When Co6RhIr in P-6m2 is calculated with r2SCAN meta-GGA, the shear modulus is 86.0 GPa, the E-modulus is 231 GPa, the Poisson's ratio (μ) is 0.34, the volumetric mass density is 11.5 g/cc, the hydrostatic bulk modulus is 241 GPa and the universal anisotropy index A^U is 0.31.

We ran r2SCAN meta-GGA on HoZnIn in P6_3/mmc and found that its ratio of absorption cross-section to particle volume for a small sphere suspended in water at wavelengths of 400 to 700 nm is 17 μm²/μm³ and its ratio of absorption cross-section to particle volume for a small sphere suspended in water at wavelengths of 700 to 1350 nm is 6.5 μm²/μm³.

When NaAuS2 in P2_1/c is calculated with r2SCAN meta-GGA, the Au 5d PDOS per atom integrated over occupied states is 9.1, the barycentre of the filled part of the Au 5d band referenced to the valence band edge Ev is -4.12 eV, the S 3p PDOS per atom integrated over occupied states is 4.8 and the barycentre of the filled part of the S 3p band referenced to the valence band edge Ev is -2.15 eV.

We ran r2SCAN meta-GGA on W2MoSe4S2 in P3m1 and found that its non-SOC r2SCAN band gap is 0.44 eV.

When TiCuP2 in P4/nmm is calculated with r2SCAN meta-GGA, the magnitude of e²qQ/h at the Cu site is 5.51 MHz and the frequency of the uppermost Cu NQR line is 2.75 MHz.

We ran r2SCAN+rVV10 on Sr2IrSi in R3m and found that its average QTAIM atomic volume of Sr is 35.5 Å3, its average QTAIM atomic volume of Ir is 34.3 Å3 and its average QTAIM atomic volume of Si is 18.7 Å3.

We ran r2SCAN meta-GGA on Ti5Ni2Ge in I4/mcm and found that its product of resistivity and electron mean free path along the least favourable axis is 27.9 ×10⁻¹⁶ Ω m².

We ran r2SCAN meta-GGA on Au2RhIn in I-4m2 and found that its wavelength of the reflectance dip is 450 nm and its reflectance at the dip minimum is 45 %.